Formula & Space group & Functional & Result \\
\hline
InAl4N5 & Imm2, orthorhombic & DFT-LDA & me* 0.32 m_0 \\
Gd4BiSbN4 & P4/mmm, tetragonal & HSE06 hybrid DFT & net magnetization 2.45 μB/atom \\
RhNi6Cu5 & Immm, orthorhombic & GGA-PBEsol & volumetric mass density 9.700 g/cm3; ⟨dNN⟩ 2.474 Å; a-axis lattice constant 3.512 Å; b 7.102 Å; lattice parameter c 10.61 Å; average of the 12 shortest interatomic distances from the Rh site 2.513 Å \\
PbSc2ZrO6 & R32, rhombohedral & r2SCAN meta-GGA & hole effective mass mh* harmonically averaged over directions 3.004 m_0 \\